Computed values

According to r2SCAN+rVV10, SiMe3(NMe2) adsorbed on Si(111), with one F on each top Si atom (associative (non-dissociative) adsorption at 0.87 nm⁻²) (remark: the gap nearly closes, so it's sensitive to the cell and method; an idealized termination) has a min. nonbonded d(H···F), H in adsorbate, F in surface of 2.53 Å.